Li18Si7Ge in P3m1
functional: DFT (r2SCAN)
remark: doubtful: it includes the strain energy of another functional's geometry
excess enthalpy over a mechanical mixture of P63/mmc Li9Ge4 and P63/mmc Li9Si4: 1.220 meV atom⁻¹